First-principles data

CaAg2TiF8 (P2/m, #10) was studied in r2SCAN, where its formation energy equals -2.93 eV per atom. YMnCo (Imma, #74) was studied in r2SCAN, where its formation energy equals -0.08 eV per atom. Within r2SCAN, cesium tetraazidopalladate(II) (Cs2Pd(N3)4) (P2_1/c, #14) is found to have a formation energy of 0.18 eV per atom. Ba8RhAu2 (C2/m, #12) was studied in r2SCAN+rVV10, where its formation energy equals -0.33 eV per atom. Within r2SCAN+rVV10, Fr2AgAsI6 (Fm-3m) is found to have a formation energy of -0.86 eV per atom. Within r2SCAN+U+rVV10, Fr4CoO3 (P-1) is found to have a formation energy of -1.24 eV per atom. Within r2SCAN, Li2InAsS4 (Imma, #74) is found to have a formation energy of -0.84 eV per atom. Within r2SCAN, TlRa2Ca3Cu4O11 (Pmm2) is found to have a formation energy of -1.85 eV per atom. Within r2SCAN+rVV10, K2LiVAs2 (Ibam, #72) is found to have a formation energy of -0.68 eV per atom. NaMoTeO6 (P-31c) was studied in r2SCAN, where its formation energy equals -1.62 eV per atom. hexagonal Rb3Bi was studied in r2SCAN+rVV10, where its formation energy equals -0.48 eV per atom. Within r2SCAN, BaNi2Ga (P6_3/mmc, #194) is found to have a formation energy of -0.31 eV per atom. La6Au2NS (P2_1/c, #14) was studied in r2SCAN+rVV10, where its formation energy equals -1.16 eV per atom. Hf6RuIr5 (P2/m, #10) was studied in r2SCAN, where its formation energy equals -0.95 eV per atom. Within r2SCAN, Sr2Pd3GeSb4 (P-4m2) is found to have a formation energy of -0.67 eV per atom. Pt6SnBi (P4/mmm) was studied in r2SCAN, where its formation energy equals -0.17 eV per atom. Within r2SCAN+U+rVV10, Rb2MnFeCl6 (Immm, #71) is found to have a formation energy of -1.80 eV per atom. Within r2SCAN, Co2MnS4 (Imma, #74) is found to have a formation energy of -0.65 eV per atom. Cu3SeS (P6_3mc, #186) was studied in r2SCAN, where its formation energy equals -0.18 eV per atom. Within r2SCAN, WNi2RhPt (P21/m) is found to have a formation energy of -0.14 eV per atom. Within r2SCAN, TiPd2Cu (I4/mmm) is found to have a formation energy of -0.53 eV per atom. Within r2SCAN, Ca4PS2Cl (I4/mmm, #139) is found to have a formation energy of -2.19 eV per atom. Within r2SCAN, Cu3CrTe2S2 (Cmm2, #35) is found to have a formation energy of -0.32 eV per atom. Cu6CrO8 (Pm-3, #200) was studied in r2SCAN+U, where its formation energy equals -0.91 eV per atom. Within r2SCAN, VRh4CuGa2 (P4/mmm, #123) is found to have a formation energy of -0.56 eV per atom. Within r2SCAN, monoclinic erbium oxyhydroxide is found to have a formation energy of -2.93 eV per atom. Within r2SCAN, Ti3Pd4Al2 (C2/m, #12) is found to have a formation energy of -0.70 eV per atom. Within r2SCAN+rVV10, Cm2Br3 (C2/m, #12) is found to have a formation energy of -1.62 eV per atom. Within r2SCAN, Mg3Cu4Ge2 (P-62m, #189) is found to have a formation energy of -0.11 eV per atom. Sc6Cu5Si (Cmmm, #65) was studied in r2SCAN, where its formation energy equals -0.35 eV per atom. CrAl3 (C2/m) was studied in r2SCAN, where its formation energy equals -0.14 eV per atom. Experiment gives CrAl3 (phase not stated) a formation enthalpy of -0.13 eV/atom (298 K). Pd2Au2Sn (Imma, #74) was studied in r2SCAN, where its formation energy equals -0.25 eV per atom.